First-principles data

When MoSi2-type Zr2Pd (I4/mmm) (+3% shear strain between [110] and [001]) is calculated with DFT-r2SCAN, the lowest zone-center optical phonon frequency (negative if imaginary) is 109.3 cm^-1.
When BaPO3 (Fm-3m) is calculated with QSGW, the calculated Eg is 2.5 eV.
We ran DFT-r2SCAN on Sr2CdAgIn2 (Cm) and found that its D_calc is 6.090 g/cm³, its mean nearest-neighbour distance is 3.056 Å, its mean separation ⟨d⟩ between silver and its 10 closest neighbors is 3.305 Å and its mean separation ⟨d⟩ between cadmium and its 10 closest neighbors is 3.331 Å.
When L12 Pt3Al (-2.25% uniaxial strain along [111]) is calculated with DFT (LDA), the lowest zone-center optical phonon frequency (negative if imaginary) is 98.00 cm^-1.
We ran DFT-PBEsol on Ga5Al2SbAs6 (R3m) (+3% uniaxial strain along [11-20]) and found that its calculated Eg is 0.0 eV.
When CaIn3 (Fm-3m) is calculated with DFT (LDA), the lowest zone-center optical phonon frequency (negative if imaginary) is 89.60 cm^-1.
We ran DFT-r2SCAN on SrCa2Ga (P4mm) and found that its basal-plane ρe-ph at 300 K is 35.16 uOhm cm, its phonon resistivity ρph parallel to c at T = 300 K is 29.61 uOhm cm, its electron-phonon coupling strength λ is 0.341 and its electron mean free path at 300 K is 7.117 nm.
We ran rMS-RPBEl on Cu2NiSiS4 (I-42m) (remark: not the ground state) and found that its net spin moment is 0.2 μ_B/atom.